Computed values

Task: estimate the DFT (LDA) result for AlGa$_2$N$_3$ [P3m1].
Answer: formation energy from the elements -1.1 eV per atom